{"compound": "sapphire (aluminum oxide)", "system": "lanthanum incorporated on the aluminum sublattice paired with magnesium incorporated on the aluminum sublattice, charge 0, spin 1/2, about C1 symmetry, nucleus: Mg with 6 O at 1.89 to 2.27 Å, part of the defect, 2.27 Å from the atom with the most spin", "method": "HSE06", "Voronoi atomic spin population ρ [electrons]": -0.004, "l = 0 projected spin population in the atom's PAW sphere [electrons]": -0.001, "local p-channel spin population (PAW-sphere projection) [electrons]": -0.001}
{"compound": "hexagonal lanthana", "system": "nitrogen incorporated on the oxygen sublattice paired with a hydrogen interstitial defect, charge -1, spin 1/2, on the O site with 6 La at a mean 2.73 Å, about C3v symmetry, nucleus: La with 7 O at 2.30 to 2.78 Å, 4.6 Å from the atom with the most spin, mean of 3 alike", "method": "HSE06", "remark": "this charge is never the stable one", "Voronoi atomic spin population ρ [electrons]": 0.005, "atomic d spin population ρd (PAW sphere) [electrons]": 0.003, "f-orbital spin population in the atom's PAW sphere [electrons]": 0.002}
{"compound": "HfZrO4", "space_group": "Pc", "system": "Ta on Hf's site next to a vacancy of O, polar orthorhombic phase, Hf and Zr in alternate (001) planes, charge 0, spin 1/2, on the O site with 2 Hf and 2 Zr at a mean 2.19 Å, about C1 symmetry, nucleus: Zr with 6 O at 2.07 to 2.36 Å, 3.27 Å from the atom with the most spin", "method": "HSE06", "Voronoi atomic spin population ρ [electrons]": 0.057, "l = 0 projected spin population in the atom's PAW sphere [electrons]": 0.003, "atomic d spin population ρd (PAW sphere) [electrons]": 0.037}
{"compound": "beta-silicon nitride", "system": "technetium incorporated on the silicon sublattice, charge +1, spin 1, about Cs symmetry, nucleus: Si with 4 N at 1.71 to 1.75 Å, 2.95 Å from the atom with the most spin", "method": "PBEsol on HSE06 geometries", "Voronoi atomic spin population ρ [electrons]": 0.011}
{"compound": "monoclinic hafnia", "system": "fluorine incorporated on the oxygen sublattice paired with titanium incorporated on the hafnium sublattice, charge 0, spin 1/2, on the O site with 3 Hf at a mean 2.08 Å, about C1 symmetry, nucleus: Hf with 7 O at 2.06 to 2.26 Å, 3.33 Å from the atom with the most spin", "method": "PBEsol on HSE06 geometries", "Voronoi atomic spin population ρ [electrons]": 0.004}
{"compound": "4H-silicon carbide", "system": "molybdenum interstitial defect, 4H polytype, charge +2, spin 1, about Cs symmetry, nucleus: Si with 4 C at 1.88 to 1.89 Å, 3.66 Å from the atom with the most spin, mean of 2 alike", "method": "r2SCAN on HSE06 geometries", "remark": "the ground state is unsure", "Voronoi atomic spin population ρ [electrons]": 0.008}
{"compound": "silicon", "system": "gold on a lattice site paired with a chromium interstitial defect, charge -1, spin 2, about Cs symmetry, nucleus: Au with 4 Si at 2.32 to 2.48 Å and 1 Cr at 2.59 Å, part of the defect, 2.59 Å from the atom with the most spin", "method": "PBEsol on HSE06 geometries", "remark": "not a gapped ground state in this method; sensitive to the k-mesh", "Voronoi atomic spin population ρ [electrons]": -0.051}
{"compound": "gallium(III) nitride", "system": "boron incorporated on the gallium sublattice paired with lithium incorporated on the gallium sublattice, charge -1, spin 1/2, about C1 symmetry, nucleus: Ga with 4 N at 1.94 to 2.00 Å, 3.27 Å from the atom with the most spin", "method": "PBEsol on HSE06 geometries", "Voronoi atomic spin population ρ [electrons]": -0.001}
{"compound": "bixbyite yttria", "system": "iron incorporated on the yttrium sublattice, charge +1, spin 2, on the Y site with 6 O at a mean 2.28 Å, about Ci symmetry, nucleus: Fe with 6 O at 1.94 to 2.26 Å, part of the defect and with the most spin", "method": "DD-PBE0 on HSE06 geometries", "Voronoi atomic spin population ρ [electrons]": 3.791}
{"compound": "zinc-blende SiGe", "space_group": "F-43m", "system": "Hg on Si's site, an ordered alloy, charge 0, spin 1, about C3v symmetry, nucleus: Si with 4 Ge at 2.40 Å, 5.97 Å from the atom with the most spin, mean of 6 alike", "method": "DD-PBE0 on HSE06 geometries", "remark": "the ground state is unsure", "Voronoi atomic spin population ρ [electrons]": 0.018}
{"compound": "monoclinic ZrO2", "space_group": "P21/c", "system": "F on O's site next to F on O's site, charge +1, spin 1/2, on the O site with 3 Zr at a mean 2.09 Å and the O site with 3 Zr at a mean 2.09 Å, about C1 symmetry, nucleus: F with 3 Zr at 2.20 to 2.29 Å and 1 O at 2.49 Å, part of the defect, 2.21 Å from the atom with the most spin", "method": "PBEsol on HSE06 geometries", "Voronoi atomic spin population ρ [electrons]": 0.011}
{"compound": "HfSiO4", "space_group": "I41/amd", "system": "La on Hf's site next to a vacancy of O, charge 0, spin 1/2, about Cs symmetry, nucleus: Si with 3 O at 1.61 to 1.62 Å, with the most spin", "method": "r2SCAN on HSE06 geometries", "remark": "this charge is never the stable one", "Voronoi atomic spin population ρ [electrons]": 0.549}
{"compound": "aluminum nitride", "system": "hafnium incorporated on the aluminum sublattice paired with a vacancy on the nitrogen sublattice, charge +1, spin 1/2, about Cs symmetry, nucleus: Hf with 4 N at 2.04 to 2.88 Å, part of the defect and with the most spin", "method": "HSE06", "Voronoi atomic spin population ρ [electrons]": 0.357, "l = 0 projected spin population in the atom's PAW sphere [electrons]": 0.002, "local p-channel spin population (PAW-sphere projection) [electrons]": 0.017, "atomic d spin population ρd (PAW sphere) [electrons]": 0.196}
{"compound": "rutile stannic oxide", "space_group": "P42/mnm, No. 136", "system": "nitrogen incorporated on the oxygen sublattice paired with nitrogen incorporated on the oxygen sublattice, charge -1, spin 1/2, about Cs symmetry, nucleus: Sn with 5 O at 2.04 to 2.09 Å and 1 N at 2.10 Å, 2.1 Å from the atom with the most spin", "method": "PBEsol on HSE06 geometries", "Voronoi atomic spin population ρ [electrons]": -0.004}
{"compound": "tetragonal STO", "space_group": "I4/mcm, No. 140", "system": "iridium incorporated on the titanium sublattice, charge +1, spin 1, about C1 symmetry, nucleus: Ti with 6 O at 1.86 to 2.11 Å, 3.99 Å from the atom with the most spin, mean of 2 alike", "method": "r2SCAN on HSE06 geometries", "remark": "some of the distortion may be the host's own", "Voronoi atomic spin population ρ [electrons]": 0.000}
{"compound": "cubic carbon", "space_group": "Fd-3m, No. 227", "system": "gold on a lattice site, charge +1, spin 1, about C3v symmetry, nucleus: Au with 7 C at 1.90 to 2.52 Å, part of the defect and with the most spin", "method": "HSE06", "Voronoi atomic spin population ρ [electrons]": 0.374, "l = 0 projected spin population in the atom's PAW sphere [electrons]": -0.008, "local p-channel spin population (PAW-sphere projection) [electrons]": 0.314, "atomic d spin population ρd (PAW sphere) [electrons]": 0.189}